Within r2SCAN, Fe at the coincidence interface of Cu(111) with bcc Ta(110) (most stable site, one solute atom per 0.78 nm², matched at 14:10 surface cells, rotated by 10.2°, Ta strained by 3.1% and -2.7%) (remark: an idealized interface, with no sites tried inside the Ta) is found to have a shortest Fe–Cu interatomic distance involving the solute of 2.48 angstrom, a shortest Fe–Ta interatomic distance involving the solute of 2.54 angstrom, a Bader charge of solute Fe of 0.13 e, a magnetic moment of the Fe solute (Hirshfeld) of 2.78 Bohr magnetons and a Voronoi polyhedral volume of the Fe solute atom of 13.3 Å3.
Within PBEsol ΔSCF on r2SCAN geometries, the P-Be pair (PN–BeGa) in GaN (charge -1, atom: Ga with 3 N at 1.94 to 1.95 Å and 1 P at 2.20 Å, 2.2 Å from the defect) (remark: such values missed their lab check, which had only other elements) is found to have a Ga 2p core-level shift relative to the perfect crystal of -0.60 eV.
atomic F adsorbed on Si-terminated MnP-type RhSi(011) (axes b < a < c) precovered with 10.1 F per nm² (1.58 nm² cell) was studied in r2SCAN+rVV10//rev-vdW-DF2 (remark: the same calculation in rev-vdW-DF2 missed its lab check on clean surfaces; the surface itself rearranges; the layer has a lower arrangement that the search missed; may include a further rebuilding of the surface), where its surface binding energy of the adsorbate, E_b (negative if bound) equals -4.82 eV.
A Si dangling bond (backed by two Si and one Ge, a centre of the Pb family) near the interface of SiO2/Si0.75Ge0.25(001) interface with the Si0.75Ge0.25 strained to Si (0.9 Å into the Si0.75Ge0.25 from interface 1, total charge 0, reaction: Si-H + NH3 → Si-NH2 + H2) was studied in HISS + transition-state theory with a kT/h prefactor (remark: one path at one site in one model; not checked against measurements), where its log10 k_f (k_f in s⁻¹, ZPE-corrected) at 125 °C equals -5.4, its log10 k_f (k_f in s⁻¹, ZPE-corrected) at 400 °C equals 2.3, its zero-point-corrected log10 of the reverse reaction rate in s⁻¹ at 125 °C equals -5.7 and its zero-point-corrected log10 of the reverse reaction rate in s⁻¹ at 400 °C equals 2.1.
[MoOCl2(OH)3]²⁻(aq) + H⁺(aq) + e⁻ ⇌ [MoCl2(OH)4]²⁻(aq) was studied in ωB97M-V/SMD//B3LYP-D4 with no outer waters (remark: this method missed its lab check; the method's mean absolute error on like measurements is 0.49 V), where its standard reduction potential on the SHE scale equals 0.01 V.
Within PBEsol on r2SCAN+rVV10 geometries, the short-circuited Pt/PbTiO3/Pt heterostructure (tetragonal P4mm film, all layers (001)-oriented) (17 cation planes thick, ending in TiO2, fcc Pt strained to fit the film, abrupt single-domain model, with Al in place of all the outermost cations at its top interface, polarized toward the top interface, reached by spontaneous reversal from the opposite polarity) (remark: not checked against measurements; carriers spilled into the film in r2SCAN+rVV10, so barriers and fields reflect a pinned band edge, not the interface) is found to have an out-of-plane electric field in the film (negative when opposite to the polarization) of -2.0 MV/cm.
Within r2SCAN, the Zn-Hf pair (ZnGa–HfGa) in monoclinic Ga2O3 (charge 0, on the Ga site with 6 O at 1.94 to 2.07 Å, atom: Zn with 6 O at 1.99 to 2.29 Å, part of the defect) is found to have a QTAIM atomic charge of Zn in the ground state of 1.38 e.
Within r2SCAN, an In atom (bonded to 5 O; 3.89 Å from the defect) at an O vacancy with one H 2.1 Å away (charge -1; as H on metal; the missing O was bonded to 3 In; the metals nearest to the vacant site are In at 1.7 Å, In at 1.8 Å, In at 2.2 Å, In at 3.6 Å and In at 3.9 Å) in amorphous In-Zn oxide (In:Zn = 5:1) (remark: not checked against measurements; a learned potential made the glass; the structure isn't a minimum in HSE06; metals trap two of the electrons, and in HSE06 such forms are almost never as stable as charge +1; without the cell's charged background, about 0.2 eV higher per unit of positive charge; with the core hole its sign may differ) is found to have an In 1s binding energy shift in the initial-state approximation, relative to the In mean in the pristine film of -0.19 eV and an initial-state In 1s core-level binding energy shift relative to the same atom in the defect-free structure of 0.07 eV.
The Y-Ge pair (YAl–GeAl) in sapphire (Al2O3) (charge 0, spin 1/2, about C3 symmetry, nucleus: Al with 6 O at 1.84 to 1.99 Å, 3.49 Å from the atom with the most spin, mean of 3 alike) was studied in r2SCAN on HSE06 geometries (remark: this charge is never the stable one), where its ²⁷Al C_Q equals -3.18 MHz and its site spin magnetisation (Voronoi-cell integration) equals 0.002 electrons.
Within B2GP-PLYP-D3(BJ)//ωB97X-D3(BJ), the gas-phase ion-pair formation e⁻ + Co(CO)(NO)(NMe3) → Co(CO)(NMe3)⁺ + NO⁻ + e⁻ (remark: not checked against measurements) is found to have a thermodynamic threshold energy at 0 K of 6.44 eV.
Mg_i in amorphous Si4O5N2 (charge +2, Fermi level at mid-gap, mean over cells' lowest sites) was studied in r2SCAN+rVV10 on r2SCAN geometries (remark: not checked against measurements; a learned potential made the glass), where its heat of solution relative to bulk Mg equals 0.24 eV and its incorporation energy relative to an isolated Mg atom equals -1.57 eV.
Within r2SCAN, an O atom (bonded to 4 In at 2.13 to 2.40 Å) in amorphous 4:1:1 indium-gallium-zinc oxide (defect-free, quenched sample 6) (remark: such values missed their lab check; a learned potential made the glass) is found to have a ¹⁷O NMR quadrupolar coupling parameter C_Q of -1.71 MHz and a η_Q of 0.84.
aqueous Hf–N bond cleavage by H2O in HfF3-NHHf(OH)3 (oxidized Hf nitride surface cluster) (3 further explicit waters, in pure water, hydrolysis) was studied in ωB97M-V/C-PCM//B3LYP-D4 (remark: this method missed its lab check; the metal has fewer neighbors than in many solids, so may react far more easily than its film; the metal may hold too few waters; ωB97M-V's barriers on metals are below measured ones; forms with a further bridge, which can be much lower, were left out), where its Gibbs free energy barrier at 25 °C (largest rise from the reactants or any preceding minimum) equals 72.5 kJ mol⁻¹ and its base-10 logarithm of the per-bond Eyring rate (s⁻¹) in neat water at 25 °C equals 0.1.
P trapped at a vacancy of Si in Mo3Si [Pm-3n] was studied in r2SCAN+rVV10 on rescaled r2SCAN geometries (remark: not checked against measurements), where its log₁₀(N_vac/N_host) for a trapped P fraction of 0.5 at T = 100 °C equals -118.5, its log₁₀(N_vac/N_host) for a trapped P fraction of 0.5 at T = 400 °C equals -65.6 and its log₁₀(N_vac/N_host) for a trapped P fraction of 0.5 at T = 800 °C equals -41.0.
Within r2SCAN, the Ga-B pair (GaMg–BMg) in MgO (charge 0, Cs symmetry, local vibrational mode: the 2nd highest of 3) (remark: its lab check passed, but had no case like this) is found to have a harmonic vibrational frequency shift on substituting ¹⁰B for the defect's ¹¹B of 29.4 cm⁻¹.
A Si atom (bonded to 3 O at 1.59 to 1.85 Å and 1 Ga at 2.51 Å; 1.8 Å from the defect's centre; 0.9 Å into the amorphous SiO2 from the interface) at an N vacancy (charge +1; 0.6 Å into the GaN from the interface) in a stack of SiO2 on GaN(1-100) was studied in PBEsol ΔSCF on HSE06 geometries (remark: atoms' shifts narrowly missed their lab check; one small model of the interface; atoms move off their sites; the frozen core made Si's shifts 12% too large in test molecules), where its Si 2p BE shift (reference: mean peak position inside the amorphous SiO2, defect absent) equals -0.03 eV, its Si 2p initial-state shift with respect to the average binding energy in the interior of the amorphous SiO2 without the defect equals 1.09 eV and its screening contribution to the Si 2p binding-energy shift with respect to the average inside the a-SiO2 without the defect equals -1.12 eV.